{"formula": "C3V4", "sg": "Cmmm", "xc": "vdW-DF-cx", "calculated bandgap energy [eV]": 0.00}
{"formula": "Al3InN4", "sg": "P3m1", "case": "on the lattice of GaAl3N4", "xc": "HSE06", "calculated bandgap energy [eV]": 2.97}
{"formula": "AlGa2P3", "sg": "I-4m2", "case": "at 3 GPa", "xc": "PBEsol+D3(BJ)", "calculated bandgap energy [eV]": 1.42}
{"formula": "HfNiRh2", "sg": "P4/mmm", "xc": "r2SCAN", "calculated bandgap energy [eV]": 0.00}
{"formula": "TeTi2", "sg": "P6_3/mmc", "case": "on the lattice of Pt2Te", "xc": "HSE06", "calculated bandgap energy [eV]": 0.00}
{"formula": "Al4P2AsSb", "sg": "Amm2", "case": "+0.75% biaxial strain in the (001) plane", "xc": "M06-2X", "calculated bandgap energy [eV]": 3.37}
{"formula": "CoCu4Ni", "sg": "P2/m", "xc": "HISS", "remark": "doubtful: the cell isn't fully relaxed", "calculated bandgap energy [eV]": 0.00}
{"formula": "Co2Ge2Si", "sg": "P-3m1", "xc": "HISS", "calculated bandgap energy [eV]": 0.00}
{"formula": "Ga2Sb", "sg": "P6_3/mmc", "case": "+2.4% uniaxial strain along [0001]", "xc": "HSE06", "calculated bandgap energy [eV]": 0.00}
{"formula": "Ba2KOP", "sg": "P4/mmm", "xc": "BLYP+D3", "calculated bandgap energy [eV]": 0.60}
{"formula": "BiSb3S4F4", "sg": "Pm", "xc": "DD-RSH-CAM", "calculated bandgap energy [eV]": 2.38}
{"formula": "Cu2CdIn2Se3S2", "sg": "Cm", "xc": "r2SCAN", "calculated bandgap energy [eV]": 0.21}